Computed values

substitutional Ta on Si sites at the MoSi2(110)/TiN(111) interface (tetragonal MoSi2, Ti-terminated TiN), most stable site, one solute atom per 0.71 nm², matched at 4:9 surface cells, rotated by 0.1°, TiN strained by 0.9% and 0.6% by DFT (r2SCAN) (remark: an idealized interface, with no sites tried inside the TiN) → shortest Ta-Mo distance from the solute 2.63 Å, shortest Ta-Si distance from the solute 2.65 Å, shortest Ta-Ti distance from the solute 2.81 Å, shortest Ta-N distance from the solute 3.61 Å, Bader charge of the Ta solute 0.47 e, Hirshfeld magnetic moment of the Ta solute 0.00 μB